Simulation summary

With DFT (PBEsol), we obtain for the CsClF2 (100) surface (No. 12) (12.5 Å thick layer) a conduction band minimum below the vacuum level of 3.19 eV.